DFT results

Crystal  System  Functional  Remark  Result
Si-site As at the coincidence heterointerface of CoSi2(111) (Si termination) with TaN(0001) (WC prototype, N termination)  one solute atom per 0.86 nm², matched at 7:12 surface cells, rotated by 10.9°, TaN strained by -2.2% and -2.2%  r2SCAN  not checked against measurements; an idealized interface, with no sites tried inside the TaN; a lower structure may exist; the clean interface may be only metastable  segregation energy from a substitutional site in bulk CoSi2 (negative if bound) (most stable site) -0.34 eV
substitutional P on the Si site at the Si-terminated CoSi2(111)/Ru(0001) coincidence interface  one solute atom per 0.86 nm², matched at 7:13 surface cells, rotated by 5.2°, Ru strained by 2% and 2%  RPBE  not checked against measurements; an idealized interface, with no sites tried inside the Ru  segregation energy from a substitutional site in bulk CoSi2 (negative if bound) (most stable site) -0.41 eV
S substituting for Co at the coincidence interface of Si-terminated CoSi2(111) with bcc Ta(110)  substituting on the most compressed Co site, one solute atom per 1.22 nm², matched at 5:8 surface cells, rotated by 24.7°, Ta strained by 0.5% and -1.5%  r2SCAN  not checked against measurements; an idealized interface, with no sites tried inside the Ta  segregation energy from a substitutional site in bulk CoSi2 (negative if bound) 1.03 eV
substitutional P on the Si site at the Si-terminated CoSi2(111)/β-Si3N4(0001) coincidence interface  one solute atom per 0.49 nm², matched at 4:1 surface cells, rotated by 0°, Si3N4 strained by -1.2% and -1.2%  PBEsol  not checked against measurements; an idealized interface, with no sites tried inside the Si3N4  segregation energy from a substitutional site in bulk CoSi2 (negative if bound) (most stable site) 0.00 eV